SOF2 [Cm] | HSE06+D3 | computed direct band gap 7.06 eV | crystallographic density Dx 1.96 g/cc | formation energy ΔEcp relative to the most competing phases 16 meV atom⁻¹
PbPdTi [F-43m], temperature: 600, bands: hse06, carriers: electrons, doping: 19 | derived from AMSET without the carriers' screening of phonons (r²SCAN's bands fitted to HSE06's, with spin-orbit coupling), and from the phonons' Boltzmann equation (r²SCAN) | ZT_max (n-type, T = 600 K, κph scaled from 300 K) 0.7
Hf2As3 [P4/nmm] | r²SCAN+rVV10 | net transport spin polarization along the majority-spin direction 0.00 % | √⟨v_F²⟩ 9.37 10⁵ m/s | lowest Drude plasma frequency in any crystal direction 0.86 eV | product of bulk resistivity and electron mean free path 20.6 10⁻¹⁶ Ω m² | ρλ along the best axis 13.9 10⁻¹⁶ Ω m² | highest ρλ among the transport axes 430.5 10⁻¹⁶ Ω m²
RuSc3C4 [Immm], no spin | r2SCAN meta-GGA | crystallographic density Dx 5.13 g/cc | cohesive energy of the solid 6.69 eV atom⁻¹ | density of states at the Fermi level 0.326 per eV per atom
WO3 [Aea2], temperature: 300 | Boltzmann equation in r²SCAN | orientation-averaged phonon thermal conductivity at 300 K from r²SCAN Boltzmann transport calculations 4.29 W/(m·K) | lattice thermal conductivity along the least conductive direction at 300 K (BTE, r2SCAN) 2.16 W/(m·K) | ratio of maximum to minimum directional lattice thermal conductivity at 300 K from the Boltzmann transport equation with the r2SCAN functional 3.68 | mean relative spectral width of the phonon modes at 300 K from Boltzmann transport theory at the r²SCAN level 1.91 % | off-diagonal share of the lattice thermal conductivity at 300 K from r2SCAN Boltzmann transport 19.63 %
V2GaLaSr2O9(100) surface [C2] | r2SCAN meta-GGA | E_surf 1.1 J/m2
indium phosphide (InP) | HSE06+D3 | computed band gap Eg 1.6 eV; vs experiment: band gap = 1.34 eV (zincblende, 300 K, direct)
Zn4Au3Rb3 [P-3m1] | r2SCAN meta-GGA | cell volume per atom 30 Å³/atom
InBiO2 [P63/mmc] | r²SCAN+rVV10 | shear modulus 41 GPa | E-modulus 111 GPa
Al3TlTe5 [P213] | r2SCAN meta-GGA | K0 30 GPa
Pb4La4Ti7O24 [Cmce], (130) surface | r2SCAN meta-GGA | E_surf 1.7 J/m2
platinum(II) sulfide (PtS) [P42/m], temperature: 300 | Boltzmann equation in PET-MAD, on a structure that the potential relaxed and DFT didn't | relative coherence contribution to the lattice thermal conductivity at 300 K (BTE, machine-learned potential) 0.32 % | fraction of the scattering of heat-carrying phonons arising from four-phonon (4ph) processes at 300 K in a Boltzmann transport calculation with a machine learning interatomic potential (MLIP) 12.1 % | phonon MFP at 50% of cumulative κL at 300 K from the Boltzmann transport equation with an MLIP 160.6 nm | lattice thermal conductivity κa at 300 K (Boltzmann transport, ML potential) 36.06 W/(m·K) | lattice contribution to the thermal conductivity along b at 300 K (Boltzmann transport, ML interatomic potential) 36.06 W/(m·K) | MLIP-based BTE lattice thermal conductivity along c at 300 K 30.94 W/(m·K)
NbCuO3 [R3c] | r2SCAN meta-GGA | electronic part of the relative permittivity at the r²SCAN level 9.97
ordered Cd0.5Zn0.5As2 [F222], temperature: 300 | r²SCAN+rVV10 | phonon thermal conductivity κph in the direction where it is highest, from the Boltzmann equation with r2SCAN at 300 K 4.79 W/(m·K) | Tr(κL)/3 of the isotopically pure material at 300 K (BTE, r2SCAN functional) 3.78 W/(m·K) | four-phonon (4ph) share of scattering among the phonons responsible for heat transport at 300 K from the Peierls–Boltzmann equation in r2SCAN 8.5 % | Λ at κ_cum/κL = 0.5 (r2SCAN phonon BTE, 300 K) 63.1 nm | κ_lat along the a axis at 300 K from the phonon Boltzmann equation in r2SCAN 3.06 W/(m·K) | BTE-calculated b-direction phonon thermal conductivity κph at 300 K in r2SCAN 3.42 W/(m·K)
Hg2MgRbCsTe4(010) surface [Ima2] | r²SCAN+rVV10 | E_surf 0.2 J/m2
beta-TiCl3 [P63/mcm] | r²SCAN+U+rVV10 | crystallographic density Dx 2.62 g/cc | formation energy ΔEcp relative to the most competing phases 33 meV atom⁻¹; vs experiment: TiCl3 (hexagonal): density = 2.64 g/cm³ (298 K)
NiCu2GeO4 [P2/m] | r²SCAN+U | crystallographic density Dx 6.18 g/cc | formation energy ΔEcp relative to the most competing phases -7 meV atom⁻¹
AuBa2As [Fm-3m], temperature: 300, mass of: Ba, mass: 226.0 | Boltzmann equation in r²SCAN+rVV10, with Ba's mass set to 226 | orientation-averaged phonon thermal conductivity at 300 K from the Boltzmann transport equation using r²SCAN and a modified mass for one element 1.02 W/(m·K) | maximum directional κL at 300 K from the r2SCAN phonon Boltzmann transport equation with one element's mass modified 1.02 W/(m·K) | lattice thermal conductivity along the least conductive direction at 300 K (BTE, r2SCAN, one element's atomic mass modified) 1.02 W/(m·K) | ratio of κph along the most conductive direction to that along the least conductive at 300 K with one element assigned a different mass (Boltzmann transport, r²SCAN meta-GGA) 1.00 | isotopically pure average lattice thermal conductivity at 300 K (r2SCAN, BTE, one element's mass changed) 1.02 W/(m·K) | r²SCAN BTE mode-averaged phonon linewidth normalized by frequency at 300 K with mass substitution on one element 2.61 %
PdGa2 [Fm-3m], spin-orbit: if heavy | linear response in r²SCAN | r2SCAN e-ph coupling parameter λ (incl. SOC correction, if any) 0.83
scandium oxyiodide (ScOI) [Pmmn] | HSE06 hybrid DFT | computed direct band gap 3.37 eV
Sc7O8 [Fm-3m] | r2SCAN meta-GGA | cell volume per atom 11 Å³/atom
Lu2Sc2SiBiTe2 [Cmmm] | r2SCAN meta-GGA | cell volume per atom 26 Å³/atom
zinc-blende magnesium sulfide | HSE06 hybrid DFT | computed direct band gap 4.53 eV | crystallographic density Dx 2.06 g/cc | formation energy ΔEcp relative to the most competing phases 22 meV atom⁻¹; vs experiment: MgS (NaCl type, Fm-3m): density = 2.66 g/cm³
ordered In0.5Al0.5N [P-4m2], temperature: 300 | Boltzmann equation in PET-MAD, on a structure that the potential relaxed and DFT didn't | relative coherence contribution to the lattice thermal conductivity at 300 K (BTE, machine-learned potential) 0.00 % | fraction of the scattering of heat-carrying phonons arising from four-phonon (4ph) processes at 300 K in a Boltzmann transport calculation with a machine learning interatomic potential (MLIP) 4.0 % | phonon MFP at 50% of cumulative κL at 300 K from the Boltzmann transport equation with an MLIP 262.8 nm | lattice thermal conductivity κa at 300 K (Boltzmann transport, ML potential) 127.33 W/(m·K) | lattice contribution to the thermal conductivity along b at 300 K (Boltzmann transport, ML interatomic potential) 127.33 W/(m·K) | MLIP-based BTE lattice thermal conductivity along c at 300 K 80.68 W/(m·K)